Computed values

With DFT-PBE, we obtain for a two-dimensional crystal of V2ClF2Br3 (remark: doubtful) a work function of 5.82 eV.

With MS2, we obtain for alpha-quartz SiO2 (remark: doubtful) a hole mass (harmonic mean over directions) of 3.297 m_e.